First-principles data

Formula & Symmetry & Theory & Result \\
\hline
Li3Sr3P2Sb & P-62m & PET-OMAD-S (machine-learned potential) & elastic stiffness c44 38.20 GPa; Poisson's ratio (Voigt–Reuss–Hill average) 0.200; longitudinal sound velocity v_l (polycrystalline) 4.659 km/s; transverse sound velocity v_t of the polycrystalline aggregate 2.854 km/s; Debye temperature from elastic constants 329.3 K \\
ordered CuBS0.5Se1.5 & No. 5 & r2SCAN & cell parameter a 10.74 Å; lattice parameter b 5.262 Å; c 5.165 Å; density ρ 5.373 g cm⁻³; mean NN distance 2.078 Å; lattice parameter β (conventional cell) 117.8 degrees \\
Cs2NaScH6 & No. 225 & PET-MAD-S 1.6+D3(BJ) (machine-learned potential) & formation enthalpy -0.4 eV atom⁻¹ \\
SrAu4Ag & No. 216 & HSE06 & computed VBM–CBM gap 0.0 eV \\
NaInSe2 & No. 164 & DD-PBE0 & computed VBM–CBM gap 1.8 eV \\
LaInF6 & No. 225 & BEEF-vdW & atomic volume 22 Å3/atom \\
Mg2PbZnSe4 & I-42m & LDA & formation enthalpy -0.8 eV atom⁻¹ \\
Ta2WIr & No. 225 & SevenNet-0 (machine-learned potential) & G_VRH 12.32 GPa; modulus of elasticity (Hill average) 36.38 GPa; elastic stiffness c11 266.8 GPa; elastic stiffness c12 258.4 GPa; elastic stiffness c44 24.42 GPa; Poisson's ratio (Voigt–Reuss–Hill average) 0.477 \\